First-principles data

At the r2SCAN level, Pd5Sn7 (I4mm, #107) (uniaxially strained by -4.5% along [100], zero transverse strain) shows a computed VBM–CBM gap of 0.0 eV. At the r2SCAN level, La2Fe3MoC4 (C222) shows a computed VBM–CBM gap of 0.0 eV. According to PBEsol, LaBi2O4Br (P4/mmm, #123) (uniaxially strained by +1.6% along [100], zero transverse strain) has a computed VBM–CBM gap of 1.0 eV. According to PBEsol+DMFT, VTi2Se4Te2 (C2/m, #12) has a computed VBM–CBM gap of 0.0 eV.